{"compound": "GeSi₅", "space_group": "P2/c, no. 13", "system": "+2% (001) biaxial strain", "method": "DFT-HSE06", "longest Ge–neighbour distance in the first coordination sphere [Å]": 2.421, "out-of-plane strain ε_⊥ for the (001) orientation [%]": -1.474}
{"compound": "ZrTiGeSi3", "space_group": "C2", "system": "+1.2% uniaxial strain along [001]", "method": "DFT-r2SCAN", "longest Ge–neighbour distance in the first coordination sphere [Å]": 3.391, "mean lateral strain ε_lat [%]": -0.250}
{"compound": "Zr₃Ge₄", "space_group": "Cmcm, no. 63", "method": "DFT-r2SCAN", "longest Ge–neighbour distance in the first coordination sphere [Å]": 2.996}
{"compound": "Ni₄TiHf₂Ge₄", "space_group": "Immm, no. 71", "method": "DFT-r2SCAN", "longest Ge–neighbour distance in the first coordination sphere [Å]": 2.844}